gas-phase reaction Rh(thd)(CO)2 + H2 → RhH(CO)2 + Hthd, thd: 2,2,6,6-tetramethyl-3,5-heptanedionato | transition-state theory on ωB97M(2)//ωB97M-V (remark: not checked against measurements; the saddle lies below the separated products; oxidative addition wasn't searched) | log10 of the pseudo-first-order rate constant in s⁻¹ at 100 Pa of co-reactant and 200 °C: -9.4 | log10 of the pseudo-first-order rate constant in s⁻¹ at 100 Pa of co-reactant and 300 °C: -7.0 | log10 of the pseudo-first-order rate constant in s⁻¹ at 100 Pa of co-reactant and 400 °C: -5.3